We ran MACE-MPA-0 (machine-learned potential) on Ag₄ZnCdAl₂Te₈ (C2) and found that its transverse speed of sound in a polycrystal is 1.515 km/s and its elastic Debye temperature is 158.8 K.

When Sc6FeCoAg4 (Amm2) is calculated with SevenNet-0 (machine-learned potential), the transverse speed of sound in a polycrystal is 1.587 km/s and the elastic Debye temperature is 201.7 K.

We ran PBEsol on Fe₄Al₃ (I4/mmm) and found that its transverse speed of sound in a polycrystal is 3.405 km/s and its elastic Debye temperature is 491.3 K.

When NiAgCu12Ge2 (Imm2) is calculated with SevenNet-l3i5 (machine-learned potential), the transverse speed of sound in a polycrystal is 2.002 km/s and the elastic Debye temperature is 289.7 K.

We ran PET-OMat-S (machine-learned potential) on HfZr₃Co₄Zn₄ (Cm) and found that its transverse speed of sound in a polycrystal is 2.579 km/s and its elastic Debye temperature is 345.7 K.

When KTlCu2Cl4 (I222) is calculated with PBEsol, the transverse speed of sound in a polycrystal is 1.215 km/s and the elastic Debye temperature is 137.3 K.

When Au₈SiGeO₈ (P-4) is calculated with r2SCAN, the transverse speed of sound in a polycrystal is 1.071 km/s.

When Zr₈Se₃S (Imm2) is calculated with PET-OMAD-S (machine-learned potential), the transverse speed of sound in a polycrystal is 2.736 km/s and the elastic Debye temperature is 330.9 K.

When Co₄NiCu₂ (C2/m) is calculated with PET-OMat-S (machine-learned potential), the transverse speed of sound in a polycrystal is 2.950 km/s and the elastic Debye temperature is 439.8 K.

When Cd₂Zn₈Se₃S₅Te₂ (C2) is calculated with Stillinger-Weber (force field), the transverse speed of sound in a polycrystal is 2.518 km/s and the elastic Debye temperature is 293.4 K.

When FrAlPo₂ (C2/c) is calculated with PBEsol, the transverse speed of sound in a polycrystal is 0.907 km/s and the elastic Debye temperature is 86.53 K.

When Cu4In4TeSe3S4 (P1) is calculated with r2SCAN, the transverse speed of sound in a polycrystal is 2.104 km/s and the elastic Debye temperature is 245.2 K.

We ran r2SCAN on CdHgZn2S4 (I-4) and found that its transverse speed of sound in a polycrystal is 2.147 km/s and its elastic Debye temperature is 254.9 K.

When Na₂Li₂MgZnTe₄ (Cm) is calculated with r2SCAN, the transverse speed of sound in a polycrystal is 1.902 km/s and the elastic Debye temperature is 209.4 K.

We ran PET-OMat-S (machine-learned potential) on BaNiPtP3 (P21/c) and found that its transverse speed of sound in a polycrystal is 2.373 km/s and its elastic Debye temperature is 282.9 K.

When Al₅GaP₂As₄ (C2) is calculated with PBEsol, the transverse speed of sound in a polycrystal is 2.827 km/s and the elastic Debye temperature is 363.7 K.

We ran r2SCAN on Zr₂VCo₂Cu (C2/m) and found that its transverse speed of sound in a polycrystal is 2.996 km/s and its elastic Debye temperature is 409.6 K.

When Hf₃TiMn₃Ir (Pmmm) is calculated with SevenNet-0 (machine-learned potential), the transverse speed of sound in a polycrystal is 1.790 km/s and the elastic Debye temperature is 241.7 K.

We ran PBEsol on Fe₆Co (R-3) and found that its transverse speed of sound in a polycrystal is 3.424 km/s and its elastic Debye temperature is 512.5 K.

When Cs₃KAu₄ (Im-3m) is calculated with PBEsol, the transverse speed of sound in a polycrystal is 1.075 km/s and the elastic Debye temperature is 109.1 K.

We ran PBEsol on Mg₂Hg₄S₂TeSe₃ (P1) and found that its transverse speed of sound in a polycrystal is 1.505 km/s and its elastic Debye temperature is 167.1 K.

We ran PET-OMAD-S (machine-learned potential) on Zr₈Au₄Zn₃Hg (Immm) and found that its transverse speed of sound in a polycrystal is 1.683 km/s and its elastic Debye temperature is 213.3 K.

When BaAu₂SnSe₂S₂ (C2) is calculated with PET-OMat-S (machine-learned potential), the transverse speed of sound in a polycrystal is 1.085 km/s and the elastic Debye temperature is 118.0 K.

We ran MACE-MPA-0+D3(BJ) (machine-learned potential) on Ca2MgHg3O6 (C2/m) and found that its transverse speed of sound in a polycrystal is 1.695 km/s and its elastic Debye temperature is 226.4 K.